Computed values

ordered MoS0.5Te1.25Se0.25 [No. 6]; PET-OMat-S (machine-learned potential) (remark: doubtful: it includes the strain energy of another functional's geometry); energy of mixing from Mo2STe3 and Mo2SSe3 in the Pmn21 structure -2.474 meV/atom
ordered MoS0.5Te0.75Se0.75 [No. 6]; SCAN+rVV10; energy of mixing from Mo2STe3 and Mo2SSe3 in the Pmn21 structure 13.36 meV/atom